## InGaSeS in Ima2, no. 46
SCAN+rVV10 results
remark: doubtful: it includes the strain energy of another functional's geometry
formation energy referenced to the I4/mcm phases of InGaSe₂ and InGaS₂: 3.986 meV atom⁻¹